DFT results

Q: What does HSE06-D3(BJ)//r2SCAN+rVV10 give for the reaction H2O(g) → OH* + H* (dissociative adsorption) at two neighbouring atoms of a step's edge (bare Si and bare Si) on Si(001)-(2×1):H surface with SB steps of the nonrebonded type, bare only at the reaction site (4.73 nm² simulation cell) (remark: not checked against measurements)?
A: The adsorption energy before reaction (negative if bound) is -0.89 eV and the reaction energy (from the separated reactants to the product) is -2.79 eV.

Q: What does HSE06-D3(BJ)//r2SCAN+rVV10 with a ωB97M-V cluster correction give for the etch step (*O)2SiF2 + H2(g) → (*O)SiHF2 + *OH (H2 breaking the Si-O back bond) on OH-terminated α-quartz SiO2(0001) (geminal silanols, 9.7 OH/nm²) (lateral cell size: 1.44 nm²) (remark: not checked against measurements)?
A: The adsorption energy before reaction (negative if bound) is -0.09 eV and the reaction energy (from the separated reactants to the product) is 1.00 eV.